Computed values

formula; symmetry; functional; result
Cs6HBr2Cl3; C2/m; r²SCAN+rVV10; electron effective mass 0.82 m_0
Sc4GePSe2; P2/m; DFT-r2SCAN; "absorptive part of the interband relative permittivity at 0.5 eV 2.9; absorptive part of the interband relative permittivity at 0.75 eV 2.5; absorptive part of the interband relative permittivity at 1 eV 3.9; absorptive part of the interband relative permittivity at 1.25 eV 7.6; absorptive part of the interband relative permittivity at 1.5 eV 9.3; absorptive part of the interband relative permittivity at 2 eV 12"
BaAlSi2; Pnma; DFT-r2SCAN; formation energy per atom -0.34 eV per atom
barium calcium magnesium fluoride (Ba2CaMg3F12); R-3m; DFT-r2SCAN; K_0 69 GPa
silver palladium fluoride (AgPdF4); C2/c; DFT-HSE06; calculated min. direct gap 2.08 eV
ZnIn3AsTe4; P1; r²SCAN+rVV10; "electron effective mass at 8° from the normal to the ab plane 0.12 m_0; conduction-band effective mass normal to that direction 0.11 m_0"
Fe-Pt compound FePt5; Cmmm; DFT-r2SCAN; "shear modulus 90.2 GPa; modulus of elasticity 242 GPa; Poisson's coefficient ν 0.34; ρ 19.2 g/cm^3; modulus of hydrostatic compression 253 GPa; elastic anisotropy (universal index) 0.47"
Ni-Pd-Pt compound Ni2PdPt; P4/mmm; DFT-r2SCAN; "unscreened Drude ħω_p 6.85 eV; minimum principal-axis bare plasma energy ħω_p,min 6.72 eV; Q_LSP (−ε′/ε″) at 633 nm 0.77; opaque-surface solar absorptance α_sol 26 %; luminous transmittance T_lum for a 10 nm thin film 21 %; hyperbolic spectral bandwidth Δ(ħω) 0.00 eV"
magnesium gold germanide (MgAu5Ge); P4/mmm; DFT-r2SCAN; "⟨V_Bader⟩(Mg) 5.7 Å^3; ⟨V_Bader⟩(Au) 21.7 Å^3; ⟨V_Bader⟩(Ge) 13.9 Å^3"
Cs2BaCl4; Pbam; r²SCAN+rVV10 shifted to the HSE06 gap; "refractive index n along [100] at λ = 589 nm 1.62; RI at 589 nm (along b) 1.62; n_c(589 nm) 1.63"
ZnInGaTe2Se2; C2; r²SCAN+rVV10; "V_zz(Zn) 0.84 ×10²¹ V/m²; asymmetry parameter of the electric field gradient at Zn 0.38; magnitude of C_Q(Zn) 2.47 MHz; highest nuclear quadrupole resonance frequency of zinc 0.721 MHz; V_zz(In) -2.55 ×10²¹ V/m²; asymmetry parameter of the electric field gradient at In 0.33"
C11H11NO3; P-1; r²SCAN+rVV10; "occupation n_2p per N atom 3.7; occupied N 2p band centre relative to the VBM -6.58 eV"
samarium indium sulfide (Sm3InS6); Pnnm; DFT-r2SCAN; "⟨V_Bader⟩(Sm) 17.4 Å^3; ⟨V_Bader⟩(In) 14.9 Å^3; ⟨V_Bader⟩(S) 26.1 Å^3"
K2Tl2Te2Se; C2/m; r²SCAN+rVV10; "small-sphere absorption in water over the 400–700 nm range 20 μm²/μm³; small-sphere absorption in water over the 700–1350 nm range 2.4 μm²/μm³"
strontium calcium tin nitride (SrCaSnN); Cmcm; DFT-r2SCAN; "elastic tensor component C44 48.2 GPa; elastic tensor component C55 39.4 GPa; elastic tensor component C66 29.6 GPa"
Sc2IrPtAl4; Amm2; DFT-r2SCAN; "small-sphere absorption in water over the 400–700 nm range 18 μm²/μm³; small-sphere absorption in water over the 700–1350 nm range 5.3 μm²/μm³"
lanthanum nickel rhodium antimonide (La2NiRh3Sb4); P-4m2; DFT-r2SCAN; "average La Bader charge 1.59 e; average Ni Bader charge -0.27 e; average Rh Bader charge -0.90 e; average Sb Bader charge -0.05 e"
MnRh4Sn2; R-3m; DFT-r2SCAN; "average Mn Bader charge 0.88 e; average Rh Bader charge -0.59 e; average Sn Bader charge 0.73 e"
Ti2Co5SiB2; P4/mbm; DFT-r2SCAN; formation energy per atom -0.55 eV per atom
francium osmium oxide (Fr3Os2O8); R-3m; DFT-r2SCAN; DOS at E_F 0.66 per eV per atom
Cs2Ag2Ni(SCN)6·2H2O; P21/c; r²SCAN+rVV10; "occupation n_5p per Cs atom 6.0; occupied Cs 5p band centre relative to the VBM -7.55 eV; occupation n_4d per Ag atom 9.9; occupied Ag 4d band centre relative to the VBM -2.69 eV; occupation n_3d per Ni atom 8.2; occupied Ni 3d band centre relative to the VBM -2.08 eV"
sodium copper titanium sulfide (NaCuTiS3); Pnma; r²SCAN shifted to the HSE06 gap; "calculated blueshift of the absorption onset from the bandgap 0.16 eV; direct absorption edge (α = 10 μm⁻¹) 1.98 eV; coefficient of direct absorption for 589 nm light 16 per μm; η_max of an ideal 0.5 μm thick solar cell (direct transitions only) 25.6 %"
scandium bismuth selenide (Sc4Bi3Se); Cmmm; r²SCAN+rVV10; K_0 70 GPa
La4GeAsN; Cmcm; r²SCAN+rVV10; PDOS(E_F) of nitrogen 2p orbitals per eV per atom of N 0.074
La2TiPd4Sb3; P-4m2; DFT-r2SCAN; DOS at E_F 0.41 per eV per atom
NbFeRu2; Fm-3m; DFT-r2SCAN; "absorptive part of the interband relative permittivity at 3 eV 33; absorptive part of the interband relative permittivity at 5 eV 12"
lanthanum copper oxide (La2Cu2O5); Pbam; r²SCAN shifted to the HSE06 gap; "refractive index n along [100] at λ = 589 nm 2.47; RI at 589 nm (along b) 2.42; n_c(589 nm) 2.94"
Y5Ge3C; P63/mcm; DFT-r2SCAN; "small-sphere absorption in water over the 400–700 nm range 15 μm²/μm³; small-sphere absorption in water over the 700–1350 nm range 6.3 μm²/μm³"
lanthanum magnesium iridium arsenide (La2MgIr4As3); P-4m2; DFT-r2SCAN; "intensity reflection coefficient at 450 nm 47 %; intensity reflection coefficient at 550 nm 46 %; intensity reflection coefficient at 633 nm 46 %; intensity reflection coefficient at 650 nm 46 %"
Y3Mg2Ni2; Cmmm; DFT-r2SCAN; K_0 57 GPa
Ca-Zn-Ga compound Ca2ZnGa; Fm-3m; DFT-r2SCAN; "average Ca Bader charge 1.30 e; average Zn Bader charge -1.04 e; average Ga Bader charge -1.56 e"
barium uranium telluride (BaU2Te5); I4/mcm; r²SCAN+rVV10 shifted to the HSE06 gap; "refractive index at 589 nm (E ⊥ c) 3.28; n_c(589 nm) 3.70"